DFT results

Pt3TeS3Se2 (space group P3m1), -1% biaxial strain in the (0001) plane; DFT-LDA; density of states within about 0.2 eV of the Fermi level 0.199 states/eV per atom